First-principles data

triclinic Ga5AlSb6 [P1], In incorporated on the Ga sublattice (In_Ga) (site 5 of 5), substituted fraction x = 1/10 / DFT-PBE / energy of substitution: 0.19 eV
(010) orthorhombic InAl2As3 surface [Imm2], d_slab = 12.4 Å / PBEsol+D3(BJ) / conduction band minimum below the vacuum level: 4.32 eV
(001) orthorhombic Hf3Co2Ge3 surface [Cmcm], d_slab = 13.2 Å / DFT (r2SCAN) (remark: doubtful: it includes the strain energy of another functional's geometry) / γ_surf: 1.77 J m-2
(010) orthorhombic MnCoP surface [Pnma], d_slab = 3.4 Å / SevenNet-l3i5 (machine-learned potential) / γ_surf: 2.03 J m-2
WMoSeTe3 [C2/m], sheet, 2 layers / rev-vdW-DF2 / theoretical E_g^dir: 1.122 eV
orthorhombic WVO4 [Cmmm] / PET-OMAD-S (machine-learned potential) / Hill-averaged shear modulus G_H: 128.3 GPa / VRH-averaged elastic modulus E: 329.3 GPa
In5AlN6 [P3m1], Si substituting for N (site 1 of 6), 1 in 18 / vdW-DF2 (remark: doubtful: it includes the strain energy of another functional's geometry) / energy of substitution: 3.08 eV
monoclinic Ni2Al5 [C2/m], neutral Al vacancy (V_Al) (next to 10 Al and 2 Ni), periodic cell with 28 atoms / DFT-PBEsol / mean outward NN displacement Δr around the defect: -0.079 angstrom / maximum change in position of a host atom: 0.231 angstrom
(010) orthorhombic ordered In0.5Al0.5N surface [Pmc21], d_slab = 17.3 Å / DFT-PBEsol / γ_surf: 1.63 J m-2
MgCd2C3N6 [C2/m], (010) surface, 15.5 Å film / HSE06@PBE / theoretical E_g^dir: 3.505 eV
Au3Cd2 [C2/m], (001) surface, 9.5 Å film / DFT-PBEsol / ⟨d_NN⟩: 2.754 angstrom / distance between the top and bottom atomic planes of the slab: 7.851 angstrom / minimum interatomic distance: 2.721 angstrom
FeB-type HfSi [Pnma], (010) surface, 9.4 Å film / DFT-PBEsol / E_vac − E_F: 3.64 eV
(110) tetragonal TaTiC2 surface [P4/mmm], d_slab = 4.4 Å / AM05 (remark: doubtful: it includes the strain energy of another functional's geometry) / γ_surf: 2.09 J m-2
monoclinic ordered Sn0.5Ge0.5Se [P21/m], ultrathin sheet, 1 monolayer / rev-vdW-DF2 (remark: doubtful) / valence band maximum below the vacuum level: 4.49 eV
Pd, (10-10)-cut slab, film thickness ~9 Å / DFT (LDA) / E_vac − E_F: 5.59 eV
trigonal SnSi5C6 [P31m] / GLLB-SC / direction-averaged hole mass m_h (harmonic mean): 0.639 m0
orthorhombic ordered In0.5Ga0.5S [Pmn21] / HSEsol / theoretical E_g^dir: 2.558 eV
rhombohedral ordered ZnS0.5Te0.5 [R3m], In incorporated on the Zn sublattice (In_Zn) (next to 3 S and 1 Te), substituted fraction x = 1/14 / DFT-PBEsol / length of lattice vector a: 4.103 angstrom / length of lattice vector c: 19.85 angstrom / average distance from the dopant site to its 4 nearest neighbors: 2.756 angstrom / ΔV_atom/V_atom: 2.562 %
Cu3Au-type PtNi3 / DFT-PBE / D(E) averaged from about 0.2 eV below to about 0.2 eV above E_F: 1.596 states/eV per atom / spin polarization near the Fermi level: -69.61 % / maximum local spin moment: 0.696 μB
monoclinic ordered Hf0.5Zr0.5O2 [C2/m], ultrathin sheet, 1 monolayer / rev-vdW-DF2 (remark: doubtful) / direction-averaged hole mass m_h (harmonic mean): 1.835 m0
Cu [Fm-3m], (001) surface, 14.3 Å film / r2SCAN+rVV10 / E_vac − E_F: 4.64 eV [measured: work function = 4.6 eV (single crystal, (001) face)]
trigonal ordered Sn0.125Ge0.625Si0.25 [P3m1], As incorporated on the Sn sublattice (As_Sn), substituted fraction x = 1/4 / PET-MAD-S 1.6 (machine-learned potential) / energy of substitution: 0.04 eV
YAuPb [F-43m], (110) surface, 7.1 Å film / DFT-PBEsol / ⟨d_NN⟩: 2.897 angstrom / distance between the top and bottom atomic planes of the slab: 5.344 angstrom / minimum interatomic distance: 2.825 angstrom
Cr3Mo [Fm-3m] / MACE-MPA-0 (machine-learned potential) / polycrystalline shear wave velocity: 3.706 km s⁻¹ / Debye temperature from elastic constants: 525.6 K
AlSb [F-43m], neutral O interstitial, 54-atom cell, Sb-rich / DFT-PBEsol / defect formation enthalpy ΔH_f: -2.05 eV
full-Heusler CrCo2Si, Nb incorporated on the Cr sublattice (Nb_Cr), substituted fraction x = 1/8 / DFT-PBEsol / energy of substitution: -0.19 eV
rhombohedral Mg2SnSiO6 [R3], neutral antisite Mg on the Sn sublattice (Mg_Sn), periodic cell with 40 atoms / DFT-PBEsol / cell spin magnetic moment: 1.998 μB / maximum local spin moment: 0.192 μB
(11-20) trigonal InAlAsSb surface [P3m1], d_slab = 4.3 Å / DFT-PBEsol (remark: doubtful: it includes the strain energy of another functional's geometry) / γ_surf: 0.40 J m-2
Mo3S4Se2, sheet / HSE06@PBE / theoretical max. energy gap near E_F: 2.471 eV / theoretical HOMO-LUMO gap: 2.471 eV
Zr3MoC4 [R-3m], B substituting for C (next to 3 Mo and 3 Zr), 25% B / rev-vdW-DF2 / D(E) averaged from about 0.4 eV below to about 0.4 eV above E_F: 0.265 states/eV per atom
(110) cubic Li3Au surface [Fm-3m], d_slab = 6.6 Å / DFT-PBE / E_vac − E_F: 3.42 eV
face-centered cubic Al / DFT (r2SCAN) (remark: doubtful) / D(E) averaged from about 0.4 eV below to about 0.4 eV above E_F: 0.401 states/eV per atom